Compound; Space group; Case; Theory; Remark; Ordinary Hall coefficient R0 at 295 K in a weak field parallel to a (negative for electron-like carriers) [×10⁻¹⁰ m³/C]; Ordinary Hall coefficient R0 in the low-field limit (T = 295 K, H ∥ c, negative for electrons) [×10⁻¹⁰ m³/C]; Direction-averaged initial slope dρ_H/dB of the ordinary Hall resistivity at 295 K (negative if electron-like) [×10⁻¹⁰ m³/C]
HgIn; R3̄m, rhombohedral; r2SCAN structure; r2SCAN + Boltzmann transport with a constant mean free path; "this method missed its lab check; the bands' parts of the mean Hall coefficient nearly cancel, so unequal scattering could change even its sign"; -0.384; -0.403; -0.391